Calculated properties

Task: estimate the GGA-PBEsol result for CoTi2Si2 (space group C2/m, no. 12).
Answer: energy of formation -0.85 eV/atom

Task: estimate the GGA-PBEsol result for ordered LaFeSi0.5Ge1.5 (space group P1, no. 1).
Answer: energy of formation -0.65 eV/atom